Simulation summary

When CsAcHgTe3 in Cmcm is calculated with r2SCAN+rVV10, the lowest energy change on exchanging the positions of two dissimilar atoms is 2.13 eV. We ran r2SCAN, against HSE06's band edges on interstitial H (H(i)) in CdZnSi2P4 in I-4 and found that its donor CTL below the CB minimum is 0.63 eV, its ionisation energy of the defect's deepest level with respect to the closer band edge is 0.63 eV, its acceptor transition level relative to the valence band maximum is 1.50 eV and its formation energy of interstitial H⁺ with the Fermi level at the valence band maximum is 0.46 eV. We ran r²SCAN on ScGaO3 in C2/m and found that its mh* along the heaviest direction is 10 m_e, its separation ΔE between the top valence band and the next lower band at the hole band edge is 0.28 eV, its minimum splitting between the top two valence bands near the VBM is 0.22 eV and its absolute VBM offset between spin channels is 0.00 eV. We ran r2SCAN+rVV10 on V2GaN MAX phase and found that its magnetization M is 0.0 μB per atom. We ran r²SCAN on BaCaNb4N8 in P-31m and found that its bulk modulus B is 95 GPa. We ran HSE06+D3 on Ag2CdSiSe3S in Cm and found that its ΔEf is -0.4 eV per atom. We ran PBEsol on LiBa3Mg in Cmcm and found that its calculated Eg is 0.0 eV. We ran r2SCAN+rVV10 on a (20-23)-oriented CePdAs surface in P63/mmc and found that its specific surface energy is 1.4 J/m^2.